First-principles data

Formula, System, Functional, Remark, Rise of the departing fragment at a time of 26.04 fs [angstrom], Rise of the departing fragment at a time of 50.04 fs [angstrom], Rise of the departing fragment at a time of 80.04 fs [angstrom], Rise of the departing fragment at a time of 113.04 fs [angstrom], Rise of the departing fragment at a time of 149.04 fs [angstrom], Rise of the departing fragment at a time of 191.04 fs [angstrom]
"amorphous HfO2 with 6.7 OH per nm², then with OH replaced by Br at 6.7 per nm²", "recoil ejection of HfBr3 from the surface, kick along the outward normal to the group HfBr3 as a whole with ligands that it shared with its neighbours, which has 2 Hf-O and 1 Br-Hf bonds to the surface and whose Hf lies 2.07 Å below the highest atom, 1.19 nm² cell at 0 K, one trajectory after a recoil of 10.58 eV, the departing fragment being the kicked atoms with any ligands that hung on them, less any that have broken away", r2SCAN molecular dynamics, a learned potential made the glass, 0.56, 1.01, 1.53, 2.03, 2.52, 3.02